Simulation summary

(0001)-oriented wurtzite Zn<sub>0.67</sub>Mg<sub>0.33</sub>O between shorted (110)-oriented molybdenum electrodes (8 cation planes thick, ordered alloy with zigzag chains of the rarer cation, bcc Mo strained to fit the film, single domain, planes counted from the interface that the polarization points away from) was studied in r2SCAN+rVV10 (remark: not checked against measurements; the electrode is strained by up to 5.3%; an interface reacted), where its local cation–anion polar displacement normal to the interface at cation plane 1 equals 0.83 Å, its local cation–anion polar displacement normal to the interface at cation plane 2 equals 0.64 Å, its local cation–anion polar displacement normal to the interface at cation plane 3 equals 0.63 Å, its local cation–anion polar displacement normal to the interface at cation plane 4 equals 0.62 Å, its local cation–anion polar displacement normal to the interface at cation plane 5 equals 0.62 Å and its local cation–anion polar displacement normal to the interface at cation plane 6 equals 0.61 Å.

Within r2SCAN+rVV10, a short-circuited capacitor of tetragonal P4mm KNbO<sub>3</sub>(001) with Ir-terminated IrAl(001) electrodes (16 cation planes thick, ending in NbO2 below and KO above, CsCl-type IrAl strained to fit the film, abrupt single-domain model, polarized toward the top interface, reached by spontaneous reversal from the opposite polarity, planes counted from the interface that the polarization points away from) (remark: not checked against measurements; the electrode is strained by up to 6.1%) is found to have a local cation–anion polar displacement normal to the interface at cation plane 1 of 0.02 Å, a local cation–anion polar displacement normal to the interface at cation plane 2 of 0.13 Å, a local cation–anion polar displacement normal to the interface at cation plane 3 of 0.14 Å, a local cation–anion polar displacement normal to the interface at cation plane 4 of 0.09 Å, a local cation–anion polar displacement normal to the interface at cation plane 5 of 0.14 Å and a local cation–anion polar displacement normal to the interface at cation plane 6 of 0.09 Å.

a shorted capacitor of tetragonal (P4mm) PbZr0.5Ti0.5O3 (001) between Rh-ended RhAl(001) electrodes (16 cation planes thick, ending in (Zr,Ti)O2 below and PbO above, ordered alloy, CsCl-type RhAl strained to fit the film, abrupt single-domain model, polarized toward the top interface, planes counted from the interface that the polarization points away from) was studied in r2SCAN+rVV10 (remark: not checked against measurements; the electrode is strained by up to 5.2%), where its local cation–anion polar displacement normal to the interface at cation plane 1 equals 0.34 Å, its local cation–anion polar displacement normal to the interface at cation plane 2 equals 0.43 Å, its local cation–anion polar displacement normal to the interface at cation plane 3 equals 0.35 Å, its local cation–anion polar displacement normal to the interface at cation plane 4 equals 0.46 Å, its local cation–anion polar displacement normal to the interface at cation plane 5 equals 0.35 Å and its local cation–anion polar displacement normal to the interface at cation plane 6 equals 0.46 Å.

Within r2SCAN+rVV10, a shorted capacitor of polar (Pca21) Hf0.5Zr0.5O2 (001) between Ti-ended TiN(111) electrodes (8 cation planes thick, ordered alloy, rock-salt TiN strained to fit the film, abrupt single-domain model, polarization counted from cubic fluorite, with 1/2 O added and 1/2 H added for each outermost cation at its top interface, polarized away from the top interface, planes counted from the interface that the polarization points away from) (remark: not checked against measurements; the film became distorted at an interface) is found to have a local cation–anion polar displacement normal to the interface at cation plane 1 of 0.29 Å, a local cation–anion polar displacement normal to the interface at cation plane 2 of 0.26 Å, a local cation–anion polar displacement normal to the interface at cation plane 3 of 0.27 Å, a local cation–anion polar displacement normal to the interface at cation plane 4 of 0.27 Å, a local cation–anion polar displacement normal to the interface at cation plane 5 of 0.27 Å and a local cation–anion polar displacement normal to the interface at cation plane 6 of 0.27 Å.

Within r2SCAN+rVV10, a shorted capacitor of wurtzite Al0.67Sc0.33N (0001) between Pt(111) electrodes (8 cation planes thick, ordered alloy with zigzag chains of the rarer cation, fcc Pt strained to fit the film, abrupt single-domain model, polarized from bottom to top, with one N moved from the film's outermost layer into the electrode at the bottom interface, one per 55 Å², neutral cell, planes counted from the interface that the polarization points away from) (remark: not checked against measurements; an electrode reconstructed) is found to have a local cation–anion polar displacement normal to the interface at cation plane 1 of 0.36 Å, a local cation–anion polar displacement normal to the interface at cation plane 2 of 0.51 Å, a local cation–anion polar displacement normal to the interface at cation plane 3 of 0.52 Å, a local cation–anion polar displacement normal to the interface at cation plane 4 of 0.51 Å, a local cation–anion polar displacement normal to the interface at cation plane 5 of 0.51 Å and a local cation–anion polar displacement normal to the interface at cation plane 6 of 0.51 Å.

a shorted capacitor of wurtzite ZnO (0001) between Re(0001) electrodes (8 cation planes thick, hcp Re strained to fit the film, single domain, planes counted from the interface that the polarization points away from) was studied in r2SCAN+rVV10 (remark: not checked against measurements; an interface reacted), where its local cation–anion polar displacement normal to the interface at cation plane 1 equals 1.01 Å, its local cation–anion polar displacement normal to the interface at cation plane 2 equals 0.65 Å, its local cation–anion polar displacement normal to the interface at cation plane 3 equals 0.65 Å, its local cation–anion polar displacement normal to the interface at cation plane 4 equals 0.65 Å, its local cation–anion polar displacement normal to the interface at cation plane 5 equals 0.64 Å and its local cation–anion polar displacement normal to the interface at cation plane 6 equals 0.64 Å.

Within r2SCAN+rVV10, a hexagonal wurtzite Al<sub>0.67</sub>Sc<sub>0.33</sub>N(0001) slab between the Ti-terminated (111) surfaces of two TiN electrodes shorted together (8 cation planes thick, ordered alloy with zigzag chains of the rarer cation, rock-salt TiN strained to fit the film, single domain, with Ga in place of all the outermost cations at its top interface, polarized toward the top interface, planes counted from the interface that the polarization points away from) (remark: not checked against measurements; the electrode is strained by up to 5.6%; an interface reacted) is found to have a local cation–anion polar displacement normal to the interface at cation plane 1 of 0.61 Å, a local cation–anion polar displacement normal to the interface at cation plane 2 of 0.50 Å, a local cation–anion polar displacement normal to the interface at cation plane 3 of 0.50 Å, a local cation–anion polar displacement normal to the interface at cation plane 4 of 0.51 Å, a local cation–anion polar displacement normal to the interface at cation plane 5 of 0.51 Å and a local cation–anion polar displacement normal to the interface at cation plane 6 of 0.49 Å.